Simulation summary

| Crystal | Case | Theory | Shortest Mn-Mn bond length in the cluster [angstrom] | Nearest-neighbour distance to surface Se [angstrom] | sum of the Bader charges of the cluster atoms [e] | sum of the Hirshfeld spin moments of the cluster atoms [Bohr magnetons] | Cluster–substrate binding energy excluding the relaxation of the detached cluster (positive = bound) [eV] |
|---|---|---|---|---|---|---|---|
| cluster of 3 Mn atoms on a MoSe2 monolayer | lowest flat-lying form | r2SCAN+rVV10 | 2.84 | 2.59 | 1.30 | 14.1 | 2.44 |